S in R-3; rev-vdW-DF2; E_f: 0.01 eV/atom; vs lab value: S (monoclinic, P21/c): formation enthalpy = 0.29 kJ/mol (298 K)
GaSbO3 in R-3; r²SCAN+rVV10; E_f: -1.77 eV/atom
IrAlO3 in Pc; DFT (r2SCAN); E_f: -1.99 eV/atom
Cu2Ni6Co2H5 in Cmmm; DFT (r2SCAN); E_f: 0.01 eV/atom
Ca3AsP in R3c; DFT (r2SCAN); E_f: -1.32 eV/atom
IrCa3O5 in Pmma; DFT (r2SCAN); E_f: -2.46 eV/atom
GaMnB in I4/mmm; DFT (r2SCAN); E_f: -0.05 eV/atom
CoGeMoSe6 in P3m1; r²SCAN+rVV10; E_f: -0.36 eV/atom
AsTeO4Br in P21; r²SCAN+rVV10; E_f: -1.06 eV/atom
PtHfIrO6 in Pmn21; DFT (r2SCAN); E_f: -1.74 eV/atom
PtRh2Cr in P4/mmm; DFT (r2SCAN); E_f: -0.24 eV/atom
Nb2Cu2B in C2/m; DFT (r2SCAN); E_f: -0.30 eV/atom
RhBa3Se5 in P21/m; DFT (r2SCAN); E_f: -1.72 eV/atom
Ga3Zn2Ge5 in P-42m; DFT (r2SCAN); E_f: 0.14 eV/atom
Fe3S2Cl5 in Imm2; r²SCAN+U+rVV10; E_f: -0.73 eV/atom
BN in Pmc21; DFT (r2SCAN); E_f: -1.25 eV/atom; vs lab value: BN (phase not stated): formation enthalpy = -254.4 kJ/mol (298 K)
MoNbZrS5 in P3m1; r²SCAN+rVV10; E_f: -1.21 eV/atom
Mn2NiSb in F-43m; DFT (r2SCAN); E_f: -0.06 eV/atom
Al4ZnCu2Fe3 in Pmmm; DFT (r2SCAN); E_f: -0.19 eV/atom
TiSbS3 in Pnma, NM calculation; optB86b-vdW; E_f: -0.90 eV/atom
(CH4ON2)2(As4O6) in P42/nmc; HSE06+D3; E_f: -0.77 eV/atom
AlAsO4 in C2221; hybrid DFT (HSE06); E_f: -2.09 eV/atom; vs lab value: AlAsO4 (P3121): formation enthalpy = -1431.1 kJ/mol (298.15 K)
CrAlGeSe5 in P21/c; r²SCAN+rVV10; E_f: -0.68 eV/atom
Sr2PbTe3 in Immm; r²SCAN+rVV10; E_f: -1.51 eV/atom
RhCo2Li in P4mm; DFT (r2SCAN); E_f: 0.07 eV/atom
ZnRu2Ba2Sb4 in P4mm; DFT (r2SCAN); E_f: -0.62 eV/atom
MoTi3N5 in P-1; DFT (r2SCAN); E_f: -1.47 eV/atom
PdNbO4 in Pc; DFT (r2SCAN); E_f: -1.85 eV/atom
Al3Ni2Si in P4/nmm; DFT (r2SCAN); E_f: -0.46 eV/atom
Co3NbP2 in I4/mmm; r²SCAN+rVV10; E_f: -0.56 eV/atom
La2TbTiO6 in P21/c; r²SCAN+U; E_f: -3.68 eV/atom
Ni4Ta2Ca in I4/mmm; DFT (r2SCAN); E_f: -0.04 eV/atom